Calculated properties

Calculations on Co_i in alpha-Al2O3 (space group R-3c, No. 167) (charge +1, spin 1, about S6 symmetry, nucleus: O with 4 Al at 1.85 to 1.98 Å, 4.64 Å from the atom with the most spin, mean of 6 alike) with PBEsol on HSE06 geometries yield a ¹⁷O hyperfine coupling (A_xx + A_yy + A_zz)/3 of -0.98 MHz, an anisotropic ¹⁷O hyperfine coupling constant b (A∥ = a + 2b) of -0.22 MHz, a C_Q(¹⁷O) of 2.23 MHz and a net unpaired spin inside the atomic Voronoi polyhedron of 0.002 electrons.
Calculations on Fe on Ga's site next to S on O's site in beta-Ga2O3 (space group C2/m) (charge 0, spin 5/2, on the O site with 3 Ga at a mean 1.91 Å and the Ga site with 6 O at a mean 2.00 Å, about C1 symmetry, nucleus: O with 3 Ga at 1.88 to 2.10 Å and 1 Fe at 2.10 Å, 2.1 Å from the atom with the most spin) with HSE06 yield a ¹⁷O hyperfine coupling (A_xx + A_yy + A_zz)/3 of -10.4 MHz, an anisotropic ¹⁷O hyperfine coupling constant b (A∥ = a + 2b) of -3.15 MHz, a C_Q(¹⁷O) of -2.74 MHz, a quadrupolar asymmetry parameter η_Q of 0.64, a net unpaired spin inside the atomic Voronoi polyhedron of 0.085 electrons and a l = 0 projected spin population in the atom's PAW sphere of 0.006 electrons.
With DD-PBE0 on HSE06 geometries, we obtain for Nb on Hf's site next to a vacancy of O in monoclinic HfO2 (space group P21/c) (charge +2, spin 1/2, on the O site with 3 Hf at a mean 2.08 Å, about C1 symmetry, nucleus: O with 1 Nb at 2.02 Å and 3 Hf at 2.17 to 2.30 Å, 2.02 Å from the atom with the most spin) a ¹⁷O hyperfine coupling (A_xx + A_yy + A_zz)/3 of -8.44 MHz, an anisotropic ¹⁷O hyperfine coupling constant b (A∥ = a + 2b) of -3.50 MHz, a C_Q(¹⁷O) of 1.50 MHz and a net unpaired spin inside the atomic Voronoi polyhedron of 0.024 electrons.
With HSE06, we obtain for Sc on Hf's site next to Sc on Hf's site in HfZrO4 (space group Pc) (polar orthorhombic phase, Hf and Zr in alternate (001) planes, charge -1, spin 1/2, about C1 symmetry, nucleus: O with 2 Sc at 2.15 to 2.25 Å and 1 Zr at 2.25 Å, with the most spin) (remark: this charge is never the stable one) a ¹⁷O hyperfine coupling (A_xx + A_yy + A_zz)/3 of -45.6 MHz, an anisotropic ¹⁷O hyperfine coupling constant b (A∥ = a + 2b) of -124 MHz, a C_Q(¹⁷O) of -14.5 MHz, a quadrupolar asymmetry parameter η_Q of 0.10, a net unpaired spin inside the atomic Voronoi polyhedron of 0.841 electrons and a l = 0 projected spin population in the atom's PAW sphere of 0.012 electrons.